r2SCAN+rVV10 run on Ru2Pd3Sb5 (space group C2/m) finished: volume = 20 Å^3/atom